{"formula": "CaMgMnCl6", "sg": "P42nm", "xc": "r²SCAN+U", "mean Bader basin volume (Ca) [Å³]": 13.1, "mean Bader basin volume (Mg) [Å³]": 5.7, "mean Bader basin volume (Mn) [Å³]": 11.6, "mean Bader basin volume (Cl) [Å³]": 31.4}
{"formula": "La3Sc2Sn3", "sg": "P63/mcm", "xc": "r²SCAN", "mean Bader basin volume (La) [Å³]": 28.1, "mean Bader basin volume (Sc) [Å³]": 15.2, "mean Bader basin volume (Sn) [Å³]": 40.9}